HfTeSe4 [P2/m], isolated sheet, 1 layer / r2SCAN+D3(BJ) (remark: doubtful) / average electron effective mass: 0.17 m_0
Mn2Rh3Sb [P-3m1], (10-10) surface, 11.3 Å film / DFT (r2SCAN) / density of states within about 0.2 eV of the Fermi energy: 0.407 states/eV per atom / spin polarization near EF: 6.51 % / max. atomic spin moment ms: 4.342 μB
Cu2C3S3 [P-1], Sn incorporated on the S sublattice (site 2 of 3), 1 in 12 / DFT (LDA) / density of states within about 0.4 eV of the Fermi energy: 0.249 states/eV per atom
Nb3In [Pm-3n], Na substituting for In, 1 in 8 / DFT (r2SCAN) / cell length a: 5.309 Å / ⟨d⟩ from the doped site to its 12 NNs: 3.007 Å / relative variation of the volume per atom: 0.158 %
MgAcReO6 [P312], (11-20) surface, 5.2 Å film / TASK / E_vac − E_VBM: 6.25 eV
2H-niobium disulphide, Ge incorporated on the S sublattice, 25% Ge / rVV10 / density of states within about 0.4 eV of the Fermi energy: 0.586 states/eV per atom
Ni7B3 [P63mc] / r2SCAN+rVV10 / density of states within about 0.4 eV of the Fermi energy: 0.558 states/eV per atom
Rb8Na4BiAs3 [Imm2] / MACE-MPA-0 (machine-learned potential) / V/N: 39.8 A^3/atom
MoInO4 [C2/c] / DFT-PBEsol / V/N: 11.6 A^3/atom
RaCoN3 [C2/m] / PET-MAD-S 1.6 (machine-learned potential) / V/N: 19.3 A^3/atom
Cs4RuO4 [C2/m], (010) surface, 13.2 Å film / r2SCAN+rVV10 / net spin moment: 0.22 μB per atom
Ca8As5S [I-4], neutral missing As atom (site 2 of 2), 28-atom cell, from the pure elements / SOGGA (remark: doubtful: it includes the strain energy of another functional's geometry) / formation enthalpy: 1.50 eV
BiSb3Te6 [Pm], isolated sheet, 1 layer / r2SCAN+D3(BJ) / average electron effective mass: 0.11 m_0
La2CoAlO6 [R-3] / WC (remark: doubtful: it includes the strain energy of another functional's geometry) / ΔHf: -2.87 eV per atom
Sc3Au2Zn4 [C2/m] / optB86b-vdW / density of states within about 0.4 eV of the Fermi energy: 0.649 states/eV per atom
InGa4AlSb6 [Cm], neutral missing Sb atom (site 2 of 4), 36-atom cell, from the pure elements / r2SCAN+D4+SOC (remark: doubtful: it includes the strain energy of another functional's geometry) / formation enthalpy: 3.50 eV
Na4FeO3 [Cc], neutral missing Na atom (site 4 of 4), 32-atom cell, from the pure elements / optB88-vdW (remark: doubtful: it includes the strain energy of another functional's geometry) / formation enthalpy: 1.54 eV
Ba2Mg2PbGe [Imma] / DFT-PBEsol / density of states within about 0.4 eV of the Fermi energy: 0.238 states/eV per atom / Hill shear modulus: 21.52 GPa / polycrystalline Young's modulus (Hill): 52.89 GPa / highest Gamma-point phonon wavenumber of the calculated cell: 243.9 1/cm / alloy formation enthalpy from the P4/nmm parent compounds BaMgPb and BaMgGe: 16.75 meV per atom / Voigt-Reuss-Hill Poisson ratio ν_VRH: 0.229
Si6Ge5Sn [Pm], neutral Li interstitial, 24-atom cell, from the pure elements / hybrid DFT (HSE06) (remark: doubtful: it includes the strain energy of another functional's geometry) / formation enthalpy: 0.40 eV
La2AgIr3Ge4 [C222], neutral native La interstitial, 30-atom cell / DFT-PBEsol / density of states within about 0.4 eV of the Fermi energy: 0.541 states/eV per atom
YSb4Te7 [P-3m1], Bi incorporated on the Sb sublattice (3-fold site), 1 in 12 / r2SCAN+rVV10 / density of states within about 0.4 eV of the Fermi energy: 0.390 states/eV per atom
Mn4IrPt3Sn4 [P-43m] / PET-OMat-S (machine-learned potential) / ΔHf: -0.29 eV per atom
La2Au3ZnGa4 [P-4m2], neutral missing Au atom (4-fold site), 30-atom cell / HISS / density of states within about 0.4 eV of the Fermi energy: 0.376 states/eV per atom
MgCu4P2 [P42/mnm], (001) surface, 9.3 Å film / HSEsol / density of states within about 0.2 eV of the Fermi energy: 0.134 states/eV per atom